Crystal & Symmetry & Case & Theory & Result \\
\hline
cubic V$_{6}$SnSi & Pm$\bar{3}$ & - & DFT (r2SCAN) & theoretical density 6.751 g/cm3; nearest-neighbor distance averaged over all atoms 2.362 angstrom; a-axis lattice constant 4.810 angstrom; mean distance between the silicon site and the 12 closest atoms 2.656 angstrom \\
tetragonal In$_{4}$AsPSb$_{2}$ & I$\bar{4}$ & sheared by +0.75% between the [001] and [110] axes & DFT (r2SCAN) & calculated lowest direct band-gap energy E$_{dir}$ 0.193 eV \\
orthorhombic Ta$_{2}$AgCo$_{3}$Ni$_{2}$ & Cmmm & - & HSE12s & calculated E$_{gap}$ 0.0 eV \\
trigonal TiS$_{2}$O$_{6}$ & P$\bar{3}$m1 & - & HSE06+BSE & lowest direct exciton binding energy 0.767 eV; lowest dipole-allowed exciton energy 2.686 eV \\
hexagonal ZrIrPb & P$\bar{6}$2m & - & hybrid DFT (HSE06) & calculated E$_{gap}$ 0.0 eV \\
tetragonal Ti$_{2}$MnIr$_{2}$PdIn$_{2}$ & P$\bar{4}$m2 & - & DFT-PBEsol & atomic volume 15 Å³/atom \\
Nb2Rh2InSb & I-42d & - & DFT-PBEsol & polycrystalline shear modulus in the Voigt-Reuss-Hill approximation 66.32 GPa; VRH-averaged elastic modulus E 176.2 GPa; C$_{11}$ 255.8 GPa; C$_{12}$ 128.0 GPa; C$_{13}$ 128.9 GPa \\
rhombohedral Cu$_{6}$Sn & R$\bar{3}$m & +2.25% (10$\bar{1}$0) biaxial strain & SevenNet-0 (machine-learned potential) & total energy per atom referenced to zero strain 0.207 meV/atom; average in-plane stress (σ$_{xx}$ + σ$_{yy}$)/2 (tensile > 0) 0.726 GPa \\